Within LDA, the (001) surface of cubic CsO4Cl (F-43m) (16.2 Å film) (remark: doubtful: it includes the strain energy of another functional's geometry) is found to have a surface energy of 0.12 J m⁻². Within SevenNet-0 (machine-learned potential), the (11-20) surface of InGaP2 (R-3m) (7.5 Å film) is found to have a surface energy of 0.48 J m⁻². A neutral carbon antisite on the silicon site in 2H-silicon carbide (#186) (in-plane strain: -0.75% biaxial, plane: (0001), cell size: 48 atoms, μ_Si at the Si-rich limit) was studied in LDA (remark: doubtful: it includes the strain energy of another functional's geometry), where its defect formation enthalpy ΔH_f equals 4.02 eV. ilmenite-type manganese metagermanate (#148) was studied in r2SCAN, where its lattice parameter along the a axis equals 5.018 angstrom and its c lattice constant equals 14.37 angstrom. Experiment gives it a = 5.015 Å (ilmenite, high-pressure phase). A sheet of B2O3 (R-3c) (4 layers) was studied in rev-vdW-DF2, where its CBM depth below vacuum equals 2.64 eV. gallium antimonide (#123) was studied in PBEsol (remark: doubtful: it includes the strain energy of another functional's geometry), where its formation energy equals 0.02 eV/atom. Experiment gives GaSb (zincblende, F-43m) a formation enthalpy of -44 kJ/mol (298 K). Within PBE+D3, a neutral Ga vacancy (3-fold site) in Ga2CS (P3m1) (under +2% of biaxial strain in the (0001) plane (on the ordered crystal's own axes), 36-atom cell) is found to have a theoretical widest gap in the density of states around E_F of 0.254 eV and a theoretical gap between the highest occupied and lowest unoccupied levels of 0.000 eV. Within HSE06, a neutral hydrogen interstitial defect in α-VSO5 (#85) (28-atom supercell) (remark: doubtful) is found to have a theoretical widest gap in the density of states around E_F of 2.663 eV.